MgZnSe₂ (space group Pna2₁) | PET-OMat-S (machine-learned potential) | shear modulus (Hill average) 20.43 GPa | Young's modulus (Hill average) 53.88 GPa | Poisson's ratio (Hill average) 0.319 | longitudinal speed of sound in a polycrystal 4.347 km/s | transverse speed of sound in a polycrystal 2.242 km/s | elastic Debye temperature 254.6 K
TaNbS4 (space group I41md) | PET-OMAD-S (machine-learned potential) (remark: doubtful: the cell is unstable against strain in DFT) | shear modulus (Hill average) 46.65 GPa | Young's modulus (Hill average) 123.3 GPa | Poisson's ratio (Hill average) 0.322 | longitudinal speed of sound in a polycrystal 5.588 km/s | transverse speed of sound in a polycrystal 2.863 km/s | elastic Debye temperature 354.4 K
Ti₂NbWCu₂ (space group P4mm) | PET-OMat-S (machine-learned potential) | shear modulus (Hill average) 55.84 GPa | Young's modulus (Hill average) 149.4 GPa | energy of mixing from TiWCu and TiNbCu in the P4/nmm structure 4.208 meV/atom | Poisson's ratio (Hill average) 0.338 | longitudinal speed of sound in a polycrystal 5.020 km/s | transverse speed of sound in a polycrystal 2.483 km/s
CaC₆ (space group P6₃/mmc) | PET-OMat-S (machine-learned potential) | shear modulus (Hill average) 97.16 GPa | Young's modulus (Hill average) 238.8 GPa | elastic constant C11 678.6 GPa | elastic constant C12 122.0 GPa | elastic constant C13 44.12 GPa | elastic constant C33 91.69 GPa
TiAg₄ (space group I4/m) | EAM (force field) | shear modulus (Hill average) 31.04 GPa | Young's modulus (Hill average) 84.72 GPa | elastic constant C11 137.2 GPa | elastic constant C12 81.48 GPa | elastic constant C13 94.55 GPa | elastic constant C33 124.9 GPa
Ga2GeSe (space group I-42d) | DFT-PBEsol | shear modulus (Hill average) 31.43 GPa | Young's modulus (Hill average) 80.03 GPa | elastic constant C11 86.09 GPa | elastic constant C12 46.71 GPa | elastic constant C13 43.50 GPa | elastic constant C33 89.77 GPa
W₃PN₂ (space group R32) | PET-MAD-S 1.6 (machine-learned potential) | shear modulus (Hill average) 82.03 GPa | Young's modulus (Hill average) 221.0 GPa | highest zone-centre vibration of the computed cell 494.4 cm⁻¹ | Poisson's ratio (Hill average) 0.347 | longitudinal speed of sound in a polycrystal 4.974 km/s | transverse speed of sound in a polycrystal 2.409 km/s
Hg₂ZnSTe₂ (space group I4̄m2) | PET-OMAD-S+D3(BJ) (machine-learned potential) | shear modulus (Hill average) 14.74 GPa | Young's modulus (Hill average) 40.52 GPa | elastic constant C11 83.10 GPa | elastic constant C12 31.72 GPa | elastic constant C13 47.74 GPa | elastic constant C33 64.28 GPa